Simulation summary

Sc2TiO5 (Cmcm) by r²SCAN+U → shear modulus 70 GPa, Young's modulus 185 GPa
MoCoSi (Pnma) by DFT (PBEsol) → shear modulus 123 GPa, Young's modulus 319 GPa
TiV2C3 (C2/m) by phonons alone in r²SCAN, at 300 K → mean free path of electrons at 300 K in r2SCAN, with any correction for spin-orbit coupling 2.9 nm, phonon-limited resistivity at 300 K 38.85 μΩ cm
ZnGa2SiAs4 (I-42m) by Boltzmann equation in r²SCAN → share of the lattice thermal conductivity that is tunnelling between modes at 300 K by the Boltzmann equation in r2SCAN 0.46 %, ratio of the best direction's lattice thermal conductivity to the worst's at 300 K by the Boltzmann equation in r2SCAN 1.03, lattice thermal conductivity in its worst direction at 300 K by the Boltzmann equation in r2SCAN 24.38 W/(m K), mean width of the phonons, as a share of their frequency, at 300 K by the Boltzmann equation in r2SCAN 0.45 %, mean lattice thermal conductivity at 300 K by the Boltzmann equation in r2SCAN 24.81 W/(m K), mean lattice thermal conductivity in r2SCAN at 300 K in grains of 20 nm 4.18 W/(m K)